Computed values

compound & space group & case & method & remark & result \\
\hline
Hg₃MgS₄ & R3m, no. 160 & - & HSE12 & - & computed lowest direct bandgap 1.243 eV \\
Al₈W & I4/mmm, no. 139 & +1% biaxial strain parallel to (001) & DFT-HSE06 & - & computed VBM–CBM gap 0.00 eV \\
SnTaTi₂ & P4₂/mmc, no. 131 & +2% biaxial strain in (001), no Poisson relaxation & DFT-r2SCAN & - & DOS near EF (about ±0.2 eV) 1.602 states/eV per atom; strain energy per atom 14.57 meV/atom; average in-plane stress (σxx + σyy)/2 (tensile > 0) 6.006 GPa \\
In₅FeYb & P4/mmm, no. 123 & - & MACE-MPA-0 (machine-learned potential) & not the ground state; without LO-TO splitting & maximum zone-center phonon frequency (no LO-TO splitting) 165 cm-1 \\
HfScMg & I4mm, no. 107 & - & MACE-MPA-0 (machine-learned potential) & - & bulk modulus K 64 GPa \\
SnFeLaBaO₆ & Pc, no. 7 & - & DFT-PBEsol & not the ground state; doubtful & harmonic mean of the directional hole effective masses 1.441 m0 \\
YNa₂SbO₄ & P2/m, no. 10 & - & DFT-PBEsol & - & cell volume per atom 13.9 Å3/atom \\
AlZnCsP₂ & C2/m, no. 12 & - & PET-MAD-S 1.6 (machine-learned potential) & - & lowest zone-center optical phonon frequency (negative if imaginary) 44.90 cm-1 \\
FePd6Sb & P4/mmm & +3% biaxial strain in the (001) plane & DFT-PBEsol & - & total magnetic moment per atom 0.56 Bohr magnetons per atom \\
Al2GeO2 & I4/mmm & on the lattice of Sc2GeO2 & BLYP & - & DOS near EF (about ±0.2 eV) 0.320 states/eV per atom \\
AuBa₂LiAs₂ & P-6m2, no. 187 & - & DFT-PBEsol & - & cell volume per atom 26.3 Å3/atom \\
Y6FeBi2 & P-62m & - & DFT-PBEsol & - & ΔHf -0.49 eV/atom \\